Task: estimate the r2SCAN+rVV10 with HSE06 band edges result for Ti_{i} in cubic InP in F-43m (remark: a lower state may be missing; an unsure finite-size correction).
Answer: ZPL energy for electron capture by the +3 charge state 0.93 eV, lattice reorganization energy λ (e⁻ capture, initial q = +3) 0.18 eV, average phonon energy ⟨ħω⟩ for electron trapping at a defect of charge +3 31 meV, lower bound on the HR factor for electron capture at charge +3 5.7, configuration-coordinate crossing-point barrier for electron capture by the +3 charge state 0.78 eV and emission FWHM at 300 K for electron capture in charge state +3 0.24 eV

Task: estimate the HSE result for B_{N} in Al3YN4 in Cm (ordered alloy, lattice site 2a, coordination shell Al ×2, Y ×2 at avg. 1.99 Å) (remark: a charge may not be stable).
Answer: zero-phonon line energy E_ZPL for capture of a hole by the defect with charge +1 2.36 eV, structural relaxation energy after a defect of charge +1 captures a hole 0.66 eV, mean phonon energy Eph for capture of a hole by the +1 charge state 97 meV, lower limit on the Huang–Rhys factor for hole capture by a center of charge +1 6.9, classical activation barrier to radiationless hole capture at a centre of charge +1 1.08 eV and emission peak energy for radiative hole capture in charge state +1 1.69 eV

Q: What does DD-RSH-CAM give for Cu_{Cd} in zinc-blende CdTe (remark: this method missed its lab check on levels)?
A: The ZPL energy for electron capture by the 0 charge state is 1.21 eV, the lattice reorganization energy λ (e⁻ capture, initial q = 0) is 0.21 eV, the average phonon energy ⟨ħω⟩ for electron trapping at a defect of charge 0 is 14 meV, the lower bound on the HR factor for electron capture at charge 0 is 15.3, the configuration-coordinate crossing-point barrier for electron capture by the 0 charge state is 1.18 eV and the peak emission energy Eem for electron capture at charge 0 (if radiative) is 1.00 eV.

Q: What does HSE give for Sr_{Y} in bixbyite Y2O3 (8a site, CN = 6 (O), d_avg = 2.28 Å) (remark: a lower state may be missing; not checked against measurements)?
A: The ZPL energy for electron capture by the 0 charge state is 5.00 eV, the lattice reorganization energy λ (e⁻ capture, initial q = 0) is 1.26 eV, the average phonon energy ⟨ħω⟩ for electron trapping at a defect of charge 0 is 48 meV, the lower bound on the HR factor for electron capture at charge 0 is 26.1, the configuration-coordinate crossing-point barrier for electron capture by the 0 charge state is 2.77 eV and the peak emission energy Eem for electron capture at charge 0 (if radiative) is 3.74 eV.

Q: What does r2SCAN with HSE06 band edges give for Ru_{Al} in rhombohedral AlLaO3?
A: The zero-phonon line energy E_ZPL for capture of a hole by the defect with charge 0 is 2.75 eV, the structural relaxation energy after a defect of charge 0 captures a hole is 0.83 eV, the mean phonon energy Eph for capture of a hole by the 0 charge state is 79 meV, the lower limit on the Huang–Rhys factor for hole capture by a center of charge 0 is 10.4, the classical activation barrier to radiationless hole capture at a centre of charge 0 is 1.12 eV and the luminescence band width at 300 K for capture of a hole by the defect with charge 0 is 0.63 eV.

Q: What does DD-RSH-CAM give for Ge_{Mo} in molybdenite (MoS2) in P6_3/mmc?
A: The zero-phonon line energy E_ZPL for capture of a hole by the defect with charge -2 is 0.83 eV, the structural relaxation energy after a defect of charge -2 captures a hole is 0.05 eV, the emission peak energy for radiative hole capture in charge state -2 is 0.79 eV and the luminescence band width at 300 K for capture of a hole by the defect with charge -2 is 0.11 eV.

Q: What does r2SCAN with HSE06 band edges + a polaron self-interaction correction give for Ga_{Ge} in alpha-quartz GeO2 (remark: this method missed its lab check on levels)?
A: The ZPL energy for electron capture by the 0 charge state is 3.24 eV, the lattice reorganization energy λ (e⁻ capture, initial q = 0) is 1.24 eV, the average phonon energy ⟨ħω⟩ for electron trapping at a defect of charge 0 is 59 meV, the lower bound on the HR factor for electron capture at charge 0 is 21.0, the configuration-coordinate crossing-point barrier for electron capture by the 0 charge state is 0.81 eV and the emission FWHM at 300 K for electron capture in charge state 0 is 0.70 eV.

Task: estimate the DD-RSH-CAM result for In on Al's site in Al7BN8 in Cm (an ordered alloy, on the 4b site with 4 N neighbours at a mean 1.90 Å).
Answer: ZPL energy for electron capture by the +3 charge state 5.17 eV, lattice reorganization energy λ (e⁻ capture, initial q = +3) 1.10 eV, average phonon energy ⟨ħω⟩ for electron trapping at a defect of charge +3 88 meV, lower bound on the HR factor for electron capture at charge +3 12.5, configuration-coordinate crossing-point barrier for electron capture by the +3 charge state 3.77 eV and peak emission energy Eem for electron capture at charge +3 (if radiative) 4.07 eV

Q: What does r2SCAN with HSE06 band edges give for S_{O} in cassiterite (SnO2) (remark: an unsure finite-size correction)?
A: The ZPL energy for electron capture by the +6 charge state is 1.57 eV, the lattice reorganization energy λ (e⁻ capture, initial q = +6) is 1.52 eV, the average phonon energy ⟨ħω⟩ for electron trapping at a defect of charge +6 is 10 meV, the lower bound on the HR factor for electron capture at charge +6 is 155.2 and the configuration-coordinate crossing-point barrier for electron capture by the +6 charge state is 0.00 eV.

Q: What does HSE give for N_{i} in tetragonal TiPbO3 in P4mm (remark: a lower state may be missing; this method missed its lab check on levels)?
A: The zero-phonon line energy E_ZPL for capture of a hole by the defect with charge -1 is 1.62 eV, the structural relaxation energy after a defect of charge -1 captures a hole is 0.90 eV, the mean phonon energy Eph for capture of a hole by the -1 charge state is 74 meV, the lower limit on the Huang–Rhys factor for hole capture by a center of charge -1 is 12.2, the classical activation barrier to radiationless hole capture at a centre of charge -1 is 0.14 eV and the emission peak energy for radiative hole capture in charge state -1 is 0.71 eV.

Task: estimate the r2SCAN with HSE06 band edges result for Pd_{i} in HfO2 in Pca2_1 (remark: a lower state may be missing).
Answer: ZPL energy for electron capture by the +1 charge state 3.29 eV, lattice reorganization energy λ (e⁻ capture, initial q = +1) 1.38 eV, average phonon energy ⟨ħω⟩ for electron trapping at a defect of charge +1 55 meV, configuration-coordinate crossing-point barrier for electron capture by the +1 charge state 0.67 eV and emission FWHM at 300 K for electron capture in charge state +1 0.73 eV

Q: What does DD-RSH-CAM give for C_{Zr} in ZrHfO4 in P2_1 (atomically ordered alloy) (remark: a charge may not be stable)?
A: The ZPL energy for electron capture by the +1 charge state is 5.06 eV, the lattice reorganization energy λ (e⁻ capture, initial q = +1) is 1.48 eV, the average phonon energy ⟨ħω⟩ for electron trapping at a defect of charge +1 is 55 meV, the lower bound on the HR factor for electron capture at charge +1 is 26.8, the configuration-coordinate crossing-point barrier for electron capture by the +1 charge state is 2.17 eV and the peak emission energy Eem for electron capture at charge +1 (if radiative) is 3.58 eV.

Task: estimate the DD-RSH-CAM result for interstitial Mo in Si2ON2 in Cmc21 (remark: a lower state may be missing; this method missed its lab check on levels).
Answer: ZPL energy for electron capture by the +2 charge state 4.59 eV, lattice reorganization energy λ (e⁻ capture, initial q = +2) 1.58 eV, average phonon energy ⟨ħω⟩ for electron trapping at a defect of charge +2 65 meV, configuration-coordinate crossing-point barrier for electron capture by the +2 charge state 1.42 eV, peak emission energy Eem for electron capture at charge +2 (if radiative) 3.00 eV and emission FWHM at 300 K for electron capture in charge state +2 0.82 eV

Q: What does HSE give for Pt_{Ga} in zinc-blende GaAs in F-43m?
A: The zero-phonon line energy E_ZPL for capture of a hole by the defect with charge -1 is 0.70 eV.

Q: What does r2SCAN with HSE06 band edges give for Ge_{Se} in cubic ZnSe (remark: may be too deep)?
A: The ZPL energy for electron capture by the +1 charge state is 1.78 eV, the lattice reorganization energy λ (e⁻ capture, initial q = +1) is 0.69 eV, the average phonon energy ⟨ħω⟩ for electron trapping at a defect of charge +1 is 13 meV, the lower bound on the HR factor for electron capture at charge +1 is 51.5, the configuration-coordinate crossing-point barrier for electron capture by the +1 charge state is 0.43 eV and the emission FWHM at 300 K for electron capture in charge state +1 is 0.45 eV.

Task: estimate the r2SCAN with HSE06 band edges result for Au on Ga's site in CuAu-ordered GaAlAs2 in P-4m2 (an ordered alloy).
Answer: zero-phonon line energy E_ZPL for capture of a hole by the defect with charge -2 1.04 eV, structural relaxation energy after a defect of charge -2 captures a hole 0.10 eV and luminescence band width at 300 K for capture of a hole by the defect with charge -2 0.17 eV

Task: estimate the DD-RSH-CAM result for Nb on Si's site in zinc-blende GeSi in F-43m.
Answer: zero-phonon line energy E_ZPL for capture of a hole by the defect with charge -1 0.51 eV

Q: What does HSE give for Co on Al's site in alpha-Al2O3 in R-3c (remark: this method missed its lab check on levels)?
A: The zero-phonon line energy E_ZPL for capture of a hole by the defect with charge -2 is 6.84 eV, the structural relaxation energy after a defect of charge -2 captures a hole is 1.15 eV, the mean phonon energy Eph for capture of a hole by the -2 charge state is 89 meV, the lower limit on the Huang–Rhys factor for hole capture by a center of charge -2 is 12.9, the classical activation barrier to radiationless hole capture at a centre of charge -2 is 7.01 eV and the emission peak energy for radiative hole capture in charge state -2 is 5.69 eV.

Q: What does r2SCAN with HSE06 band edges give for Ta on Al's site in alpha-AlF3 in R-3c (remark: an unsure finite-size correction)?
A: The ZPL energy for electron capture by the +2 charge state is 5.78 eV, the lattice reorganization energy λ (e⁻ capture, initial q = +2) is 1.58 eV, the average phonon energy ⟨ħω⟩ for electron trapping at a defect of charge +2 is 87 meV, the lower bound on the HR factor for electron capture at charge +2 is 18.2, the configuration-coordinate crossing-point barrier for electron capture by the +2 charge state is 2.79 eV and the emission FWHM at 300 K for electron capture in charge state +2 is 0.90 eV.

Q: What does r2SCAN with HSE06 band edges give for Si_{i} in ZrO2 in Pca2_1 (remark: a lower state may be missing)?
A: The zero-phonon line energy E_ZPL for capture of a hole by the defect with charge +2 is 3.48 eV, the structural relaxation energy after a defect of charge +2 captures a hole is 1.39 eV, the mean phonon energy Eph for capture of a hole by the +2 charge state is 68 meV, the lower limit on the Huang–Rhys factor for hole capture by a center of charge +2 is 20.4, the classical activation barrier to radiationless hole capture at a centre of charge +2 is 0.79 eV and the luminescence band width at 300 K for capture of a hole by the defect with charge +2 is 0.78 eV.

Q: What does r2SCAN with HSE06 band edges give for N_{i} in B4C in Cm (remark: a lower state may be missing)?
A: The ZPL energy for electron capture by the 0 charge state is 2.47 eV, the lattice reorganization energy λ (e⁻ capture, initial q = 0) is 0.19 eV, the average phonon energy ⟨ħω⟩ for electron trapping at a defect of charge 0 is 110 meV, the lower bound on the HR factor for electron capture at charge 0 is 1.8, the configuration-coordinate crossing-point barrier for electron capture by the 0 charge state is 6.69 eV and the emission FWHM at 300 K for electron capture in charge state 0 is 0.35 eV.

Q: What does r2SCAN with HSE06 band edges give for H_{As} in cubic BAs (remark: a lower state may be missing)?
A: The zero-phonon line energy E_ZPL for capture of a hole by the defect with charge -1 is 0.93 eV, the structural relaxation energy after a defect of charge -1 captures a hole is 0.08 eV, the mean phonon energy Eph for capture of a hole by the -1 charge state is 65 meV, the lower limit on the Huang–Rhys factor for hole capture by a center of charge -1 is 1.3, the classical activation barrier to radiationless hole capture at a centre of charge -1 is 2.20 eV and the luminescence band width at 300 K for capture of a hole by the defect with charge -1 is 0.19 eV.

Task: estimate the DD-RSH-CAM result for Bi on Zn's site in Zn2SnO4 in P4122 (on the 4c site with 4 O neighbours at a mean 1.99 Å).
Answer: ZPL energy for electron capture by the +2 charge state 2.97 eV, lattice reorganization energy λ (e⁻ capture, initial q = +2) 0.86 eV, average phonon energy ⟨ħω⟩ for electron trapping at a defect of charge +2 76 meV, lower bound on the HR factor for electron capture at charge +2 11.3, configuration-coordinate crossing-point barrier for electron capture by the +2 charge state 1.29 eV and peak emission energy Eem for electron capture at charge +2 (if radiative) 2.11 eV

Q: What does r2SCAN with HSE06 band edges + a polaron self-interaction correction give for Hf_{Pb} in TiZrPb2O6 in R3m (3a site, CN = 9 (O), d_avg = 2.77 Å) (remark: a lower state may be missing)?
A: The zero-phonon line energy E_ZPL for capture of a hole by the defect with charge +1 is 3.17 eV, the structural relaxation energy after a defect of charge +1 captures a hole is 0.83 eV, the mean phonon energy Eph for capture of a hole by the +1 charge state is 74 meV, the lower limit on the Huang–Rhys factor for hole capture by a center of charge +1 is 11.1, the classical activation barrier to radiationless hole capture at a centre of charge +1 is 1.66 eV and the luminescence band width at 300 K for capture of a hole by the defect with charge +1 is 0.62 eV.